First-principles data

DFT-HSE06 run on monoclinic (P21/c) ZrO2 with Sc on 3.12% of cation sites and F on 1.56% of anion sites, stress-free, one quasi-random Zr31ScO63F cell (remark: not checked against measurements) finished: mean optical permittivity = 4.47
DFT-HSE06 run on polar Pca2₁ phase of HfO2 with 6.25 cat.% Al and 6.25 cat.% V, stress-free, one quasi-random Hf28Al2V2O64 cell (remark: not checked against measurements; the polar phase is strongly distorted) finished: mean optical permittivity = 4.45
DFT-r2SCAN run on tetragonal (P42/nmc) ZrO2:Mg with Mg at a cation-site fraction of 6.25% and compensating V_O at an O-site fraction of 3.12%, stress-free, one quasi-random Zr30Mg2O62 cell (remark: not checked against measurements) finished: mean optical permittivity = 4.92
DFT-r2SCAN run on tetragonal (P42/nmc) HfO2:Ba with Ba at a cation-site fraction of 3.12% and compensating V_O at an O-site fraction of 1.56%, clamped to the polar phase's (111) plane at -1% biaxial strain, in its own lowest orientation, one quasi-random Hf31BaO63 cell (remark: not checked against measurements; the tetragonal cell is distorted, and is tetragonal only on average) finished: mean optical permittivity = 4.73
DFT-HSE06 run on tetragonal (P42/nmc) ZrO2:Cr with Cr at a cation-site fraction of 18.8% and compensating V_O at an O-site fraction of 4.69%, stress-free, one quasi-random Zr26Cr6O61 cell (remark: not checked against measurements; the tetragonal cell is distorted, and is tetragonal only on average) finished: mean optical permittivity = 4.73
DFT-PBEsol run on polar orthorhombic (Pca21) Hf0.5Zr0.5O2 with In on 12.5% of the cation sites and Nb on 12.5% of the cation sites, stress-free, one quasi-random Hf12Zr12In4Nb4O64 cell (remark: not checked against measurements) finished: mean optical permittivity = 5.53
DFT (LDA) run on tetragonal (P42/nmc) HfO2:Ca with Ca at a cation-site fraction of 3.12% and compensating V_O at an O-site fraction of 1.56%, clamped to the polar phase's (111) plane at +3% biaxial strain, in its own lowest orientation, one quasi-random Hf31CaO63 cell (remark: not checked against measurements; the tetragonal cell is distorted, and is tetragonal only on average) finished: mean optical permittivity = 5.08
DFT (LDA) run on tetragonal (P42/nmc) HfO2:Sr with Sr at a cation-site fraction of 3.12% and compensating V_O at an O-site fraction of 1.56%, clamped to the polar phase's (111) plane at -3% biaxial strain, in its own lowest orientation, one quasi-random Hf31SrO63 cell (remark: not checked against measurements; the tetragonal cell is distorted, and is tetragonal only on average) finished: mean optical permittivity = 5.04
DFT-PBEsol run on tetragonal (P42/nmc) ZrO2:La with La at a cation-site fraction of 6.25% and compensating V_O at an O-site fraction of 1.56%, clamped to the polar phase's (001) plane at -2% biaxial strain, in its own lowest orientation, one quasi-random Zr30La2O63 cell (remark: not checked against measurements; the tetragonal cell is distorted, and is tetragonal only on average) finished: mean optical permittivity = 5.50
DFT-PBEsol run on tetragonal Hf0.5Zr0.5O2:Gd,Ta (P42/nmc, 6.25% Gd and 6.25% Ta relative to all cations), stress-free, one quasi-random Hf14Zr14Gd2Ta2O64 cell (remark: not checked against measurements) finished: mean optical permittivity = 5.38
DFT (LDA) run on vacancy-compensated Sr-doped Hf0.75Zr0.25O2 (monoclinic, P21/c) with 3.12% Sr on cation sites and 1.56% vacancies on O sites, stress-free, one quasi-random Hf23Zr8SrO63 cell (remark: not checked against measurements) finished: mean optical permittivity = 5.01
DFT (LDA) run on Ce-doped tetragonal Hf0.5Zr0.5O2 (P42/nmc) with 6.25% of the cation sites substituted, clamped to the polar phase's (111) plane at 0% biaxial strain, in its own lowest orientation, one quasi-random Hf15Zr15Ce2O64 cell (remark: not checked against measurements) finished: mean optical permittivity = 5.57